Calculated properties

Within HSE06, CrBr₂Cl (C2/m) is found to have a calculated electronic band gap of 3.00 eV.

Within r²SCAN, Zr2AgSn (P4/mmm) is found to have a calculated electronic band gap of 0.00 eV.